{"formula": "singly charged C3H8NO2S cation in the aqueous phase", "case": "singlet, protonated at amine N, carboxyl O and thiol S; ligand, in any protonation state: L-cysteinate", "xc": "B3LYP-D4/C-PCM with no outer waters", "O-H bond length of the most positive H [Å]": 0.978, "zero-point energy [kJ/mol]": 319.2}